amorphous multicomponent oxide with In, Ga and Zn cations in a mole ratio of 3:1:1, O atom (bonded to 1 In and 2 Ga; 3.37 Å from the defect) at an O vacancy holding two H (charge 0; as two H on metals; the missing O was bonded to 1 In and 2 Ga; nearest metals Ga at 2.0 Å, Ga at 2.2 Å, In at 2.7 Å, In at 3.4 Å and In at 3.6 Å) by r2SCAN meta-GGA (remark: not checked against measurements; a learned potential made the glass; with the core hole its sign may differ) -> initial-state O 1s binding-energy shift (relative to its element's mean in the defect-free film) -0.20 eV, initial-state O 1s binding-energy shift (relative to the same atom without the defect) 0.35 eV
InGaZnO4 [P2/m], Li on Zn's site next to Zn on Ga's site, Ga and Zn ordered in rows, charge +1, spin 3/2, about C1 symmetry, nucleus: O with 1 Ga at 1.92 Å, 1 Li at 2.00 Å and 1 Zn at 2.05 Å, 3.34 Å from the atom with the most spin by HSE06 hybrid DFT -> net p spin on the atom (in its PAW sphere) 0.669 electrons
CH2CH2I adsorbed on Ru(0001) precovered with 2.0 CH2CHCHCH2 per nm², 1.02 nm² cell by rev-vdW-DF2 (remark: this method missed its lab check on clean surfaces; an adsorbed state may be short-lived) -> formation energy (against CH4(g), HI(g) and H2(g)) 0.79 eV
molybdenum (Mo) [Im-3m], pair of substitutional Cu and Cl atoms on the Mo sublattice, supercell of 108 sites, relaxed pair distance 2.60 Å, unrelaxed 2.73 Å, 1 shared host neighbour by PBEsol on rescaled r²SCAN geometries (remark: the same calculation in r2SCAN missed its lab check on indium's pairs in Cu and Ag) -> binding energy (positive if they attract) 0.122 eV
β-Si3N4(10-10) (4.5 NH2/nm², 4.5 NH/nm²) after F substitution of 3.0 NH2/nm², reaction NH2(surface) + 1/2 F2(g) → F(surface) + 1/2 N2(g) + H2(g), lateral cell area of 1.32 nm² by RPBE//r²SCAN+rVV10 (remark: not checked against measurements) -> mean reaction energy (from zero up to this coverage) -3.04 eV
amorphous multicomponent oxide with In, Ga and Zn cations in a mole ratio of 5:1:3, O atom (bonded to 4 In; 3.09 Å from the defect) at an O vacancy holding two H (charge +2; as one H on metal and a hydroxyl; the missing O was bonded to 2 In and 2 Zn; nearest metals In at 1.9 Å, Zn at 2.1 Å, Zn at 2.2 Å, In at 2.6 Å and Zn at 3.7 Å) by r2SCAN meta-GGA (remark: not checked against measurements; a learned potential made the glass; without the cell's charged background, about 0.2 eV higher per unit of positive charge; with the core hole its sign may differ) -> initial-state O 1s binding-energy shift (relative to its element's mean in the defect-free film) 0.36 eV, initial-state O 1s binding-energy shift (relative to the same atom without the defect) 0.15 eV
vacant Ga site near the interface of pseudomorphic Al0.5Ga0.5N on GaN(0001), GaN/Al0.5Ga0.5N, Ga-polar (0001) GaN at interface 1, 3.6 Å into GaN, 4×N coordination, E_F at VBM of GaN, against α-Ga by HISS (remark: one site in one model; the defect moves or rebonds away from this site; includes a wider rearrangement of the stack; a hybrid's energy for a metal is a doubtful reference; not checked against measurements) -> formation energy (charge +4) 4.41 eV
dissociation of adsorbed RuF5 into RuF4* and F* on the Ru/Si-terminated (110) surface of CsCl-type RuSi at a Cl precoverage of 6.2 nm⁻², simulation cell of 0.97 nm² in the surface plane by harmonic transition-state theory on r²SCAN+rVV10//rev-vdW-DF2 (remark: the same calculation in rev-vdW-DF2 missed its lab check on clean surfaces' barriers; the saddle has no imaginary mode on a rigid slab; the surface itself rearranges; the search may have missed a lower arrangement of the layer; may be too fast, as any rise to the separated fragments isn't counted) -> log10 of the reaction probability per collision from the gas (300 °C, if the layer doesn't block it) 0.0
amorphous In-Ga-Zn oxide (In:Ga:Zn = 1:4:1), O atom (bonded to 3 Ga; 3.69 Å from the defect) at interstitial H (charge +1; as a hydroxyl; nearest metals Ga at 2.4 Å, Ga at 2.6 Å, In at 2.6 Å, Zn at 2.8 Å and In at 3.3 Å) by r2SCAN meta-GGA (remark: not checked against measurements; a learned potential made the glass; includes a lasting rearrangement of the glass; without the cell's charged background, about 0.2 eV higher per unit of positive charge; with the core hole its sign may differ) -> initial-state O 1s binding-energy shift (relative to its element's mean in the defect-free film) -0.28 eV, initial-state O 1s binding-energy shift (relative to the same atom without the defect) 0.07 eV
unpassivated β-Ga2O3 (010) surface, etch step CH2F2(g) → CH2F (on 1 O) + F (on 2 Ga), with the surface's O-Ga formed (CH2F2 breaking its C-F bond), periodic slab with a lateral area of 1.37 nm² by transition-state theory on r²SCAN+rVV10 (remark: not checked against measurements; the surface is metastable, as it has a lower form) -> log10 of the rate of crossing the barrier in s⁻¹ (from the gas at 1 Torr, per free site, 250 °C) -2.4, log10 of the rate of crossing the barrier in s⁻¹ (from the gas at 1 Torr, per free site, 600 °C) -0.8, log10 of the rate constant of crossing the barrier in s⁻¹ (from the adsorbed state, 25 °C) -7.2, log10 of the rate constant of crossing the barrier in s⁻¹ (from the adsorbed state, 250 °C) 1.2, log10 of the rate constant of crossing the barrier in s⁻¹ (from the adsorbed state, 600 °C) 5.7
nickel monosilicide (NiSi) [Pnma], freestanding 0.67-nm-thick (010)-oriented thin film, 4 atomic layers thick, top surface covered by an ordered chlorine overlayer at 3.5 atoms nm⁻², T = 300 K, current ∥ [100] by RPBE on rescaled r²SCAN geometries (remark: not checked against measurements) -> ballistic conductance per width (Fermi level shifted by -0.2 eV) 3.78 G₀/nm, ballistic conductance per width (Fermi level shifted by -0.1 eV) 3.95 G₀/nm, ballistic conductance per width (Fermi level shifted by +0.1 eV) 4.73 G₀/nm, ballistic conductance per width (Fermi level shifted by +0.2 eV) 5.00 G₀/nm
amorphous SiOₓ with x = 1.75 (modelled as Si40O70), one NH3 molecule, at one cell's bottleneck, in a ring of 8 Si and 7 O atoms, centred 2.39 Å from the nearest atom of the undisturbed glass, closest contact H to O 1.98 Å by transition-state theory on r²SCAN+rVV10 (remark: not checked against measurements; the glass is a bond-switching model; uncertain by an order of magnitude or more; a real film may be far more permeable) -> log10 of the permeability in mol/(m s Pa) (that cell's, dilute gas, 200 °C) -18.5, log10 of the permeability in mol/(m s Pa) (that cell's, dilute gas, 400 °C) -17.4, log10 of the permeability in mol/(m s Pa) (that cell's, dilute gas, 900 °C) -16.2
chlorine incorporated in place of oxygen in an amorphous Ga-Zn-O network (Ga-to-Zn ratio of 5 to 1), site mean, E_F set to the CBM, μ values = ½E(Cl2) and ½E(O2) by HISS (remark: a learned potential made the glass; not checked against measurements) -> formation energy (charge +1) 3.70 eV, formation energy (charge -1) 3.08 eV
α-cristobalite SiO2(101) surface with 4.9 single silanols/nm², etch step (*O)SiF(CH3)2 + HF(g) + NH3(g) → *OH + NH3(g) + SiF2(CH3)2(g) (HF breaking the last Si-O back bond, with NH3 as the proton's relay), periodic slab with a lateral area of 1.63 nm² by HSE06-D3(BJ)//r²SCAN+rVV10 with a ωB97M-V cluster correction (remark: not checked against measurements; a proton is already shared or passed in the adsorbed state) -> co-adsorption energy of both molecules before reaction (negative if bound) -1.72 eV
La on Cu's site in amorphous Cu50Ta50, mean over sites by r2SCAN meta-GGA (remark: a learned potential made the glass) -> Bader charge of La 0.73 e, Bader volume of La 19.8 Å³, magnetic moment of La 0 μB, distance from La to its nearest atom 2.65 Å
single Ni interstitial in amorphous SiO2 containing one OH group for every six Si atoms, mean over the most stable site of each cell by r2SCAN meta-GGA (remark: not checked against measurements; the glass is a bond-switching model) -> transition level above valence band (+2/+1) 1.91 eV, transition level above valence band (+1/0) 3.36 eV, transition level above valence band (0/-1) 4.98 eV